Within r²SCAN, SnPr2S5 (space group Pbam) is found to have a density of 5.21 g/cm³ and an energy above competing phases of -19 meV/atom. In the lab, SnPr2S5 (Pbam) shows a density of 5.382 g/cm³ (orthorhombic, from X-ray cell).
Within PBE, rock-salt manganese mononitride (space group Fm-3m) is found to have a density of 6.41 g/cm³, an energy above competing phases of 81 meV/atom, a cohesive energy of 4.81 eV/atom and a states at Fermi level of 0.37 per eV per atom.
Within r2SCAN+D4, Ti2PTe2 (space group R-3m) is found to have a density of 5.68 g/cm³, an energy above competing phases of -11 meV/atom and a states at Fermi level of 0.39 per eV per atom.
NiCs2F4 (space group I4/mmm) was studied in r²SCAN, where its density equals 5.15 g/cm³ and its cohesive energy equals 4.05 eV/atom.
TcLi2O3 (space group C2/m) was studied in r²SCAN, where its density equals 5.10 g/cm³.
Within r2SCAN+rVV10, rubidium graphite (space group Fddd) is found to have a density of 2.54 g/cm³, an energy above competing phases of -14 meV/atom, a cohesive energy of 7.00 eV/atom and a states at Fermi level of 0.19 per eV per atom.
Within r²SCAN, Ag5PS4Cl2 (space group Amm2) is found to have a density of 4.94 g/cm³, an energy above competing phases of -10 meV/atom and a cohesive energy of 3.08 eV/atom.
Au2NaP (space group P4/nmm) was studied in HSEsol, where its density equals 8.88 g/cm³ and its energy above competing phases equals -33 meV/atom.
Within r²SCAN, LiCsSi2 (space group Fd-3m) is found to have a density of 2.67 g/cm³, an energy above competing phases of 16 meV/atom and a cohesive energy of 3.07 eV/atom.
Within PBE, CdTl2BrCl3 (space group Ama2) is found to have a density of 4.70 g/cm³, an energy above competing phases of 14 meV/atom and a cohesive energy of 2.53 eV/atom.
ZrLi2Cs2Te4 (space group P4_2/mcm) was studied in PBE, where its density equals 4.12 g/cm³ and its cohesive energy equals 3.35 eV/atom.
Within r²SCAN, AcSCl (space group F-43m) is found to have a density of 5.56 g/cm³, an energy above competing phases of 18 meV/atom and a cohesive energy of 5.27 eV/atom.
Zr3CuS6 (space group P-31m) (spin polarisation off) was studied in r2SCAN+rVV10, where its density equals 4.41 g/cm³, its cohesive energy equals 5.64 eV/atom and its states at Fermi level equals 0.30 per eV per atom.
AuNa2Sb (space group Cmcm) was studied in r2SCAN+rVV10, where its density equals 6.03 g/cm³, its energy above competing phases equals -62 meV/atom and its cohesive energy equals 2.73 eV/atom.
Within r2SCAN+rVV10, LuSeF (space group Pnma) is found to have a density of 7.56 g/cm³, an energy above competing phases of 2 meV/atom and a cohesive energy of 5.87 eV/atom.
Within r²SCAN, LiBe2BO3F2 (space group C2) is found to have a density of 2.25 g/cm³, an energy above competing phases of 80 meV/atom and a cohesive energy of 5.81 eV/atom.
ZrB (space group Pnma) was studied in PBE, where its density equals 6.25 g/cm³, its energy above competing phases equals 69 meV/atom, its cohesive energy equals 6.92 eV/atom and its states at Fermi level equals 0.69 per eV per atom. Measurements on ZrB (cubic, Fm-3m) find a density of 6.7 g/cm³ (theoretical density).
Within PBE, MnSc2 (space group I4/mcm) is found to have a density of 4.03 g/cm³, an energy above competing phases of 109 meV/atom, a cohesive energy of 4.00 eV/atom and a states at Fermi level of 1.25 per eV per atom.
BaPdC2O6 (space group R-3) was studied in r²SCAN, where its density equals 4.49 g/cm³, its energy above competing phases equals 84 meV/atom and its cohesive energy equals 5.51 eV/atom.
Within r2SCAN+rVV10, MgTlLiTe2 (space group I-4m2) is found to have a density of 5.51 g/cm³, an energy above competing phases of 26 meV/atom and a cohesive energy of 2.98 eV/atom.
OsFeV4Si2 (space group Pm) was studied in r²SCAN, where its density equals 8.39 g/cm³, its energy above competing phases equals 55 meV/atom, its cohesive energy equals 5.59 eV/atom and its states at Fermi level equals 0.59 per eV per atom.
Within r²SCAN, yttrium scandate (space group R3c) is found to have a density of 4.71 g/cm³, an energy above competing phases of 36 meV/atom and a cohesive energy of 7.17 eV/atom. Experimentally, YScO3 (perovskite, Pnma) has a density of 4.931 g/cm³ (from unit-cell volume).
Within PBE, Cs2O (space group Pa-3) is found to have a density of 4.75 g/cm³, an energy above competing phases of 93 meV/atom and a cohesive energy of 2.40 eV/atom. In the lab, Cs2O (R-3m) shows a cohesive energy of 179 kcal/mol (298 K). In the lab, Cs2O (anti-CdCl2 type, R-3m) shows a density of 4.71 g/cm³ (powder, calculated from measured lattice constants, X-ray density).
MnLu3NaF12 (space group P3) was studied in r²SCAN, where its density equals 6.83 g/cm³, its energy above competing phases equals 9 meV/atom and its cohesive energy equals 5.60 eV/atom.
disodium cyanamide (space group C2/m) was studied in r²SCAN, where its density equals 2.24 g/cm³, its energy above competing phases equals -161 meV/atom and its cohesive energy equals 4.45 eV/atom.
PdFeTl2F6 (space group P4/mmm) was studied in r2SCAN+U, where its density equals 7.44 g/cm³ and its energy above competing phases equals 84 meV/atom.
Within r²SCAN, Os4CeLa (space group R-3m) is found to have a density of 15.40 g/cm³, a cohesive energy of 6.86 eV/atom and a states at Fermi level of 0.74 per eV per atom.
AgCsTe (space group P6_3/mmc) was studied in r2SCAN+rVV10, where its density equals 5.57 g/cm³, its energy above competing phases equals -31 meV/atom and its cohesive energy equals 2.92 eV/atom.
Within PBEsol, zinc-blende FeN (space group F-43m) is found to have a density of 6.38 g/cm³ and a states at Fermi level of 0.62 per eV per atom.
Within r²SCAN, Co15Mn2Y2 (space group P6_3/mmc) is found to have a density of 7.97 g/cm³, an energy above competing phases of 14 meV/atom, a cohesive energy of 4.60 eV/atom and a states at Fermi level of 0.82 per eV per atom.
LiF (space group P-6m2) was studied in r²SCAN, where its density equals 2.70 g/cm³, its energy above competing phases equals 31 meV/atom and its cohesive energy equals 4.37 eV/atom. Experimentally, LiF (Fm-3m) has a density of 2.64 g/cm³ (single crystal, 295.4 K). Experimentally, LiF (NaCl structure, Fm-3m) has a cohesive energy of 4.26 eV per atom.
Within r2SCAN+U, Ni2Rb3Cs4F11 (space group I4/mmm) is found to have a density of 4.67 g/cm³ and an energy above competing phases of 11 meV/atom.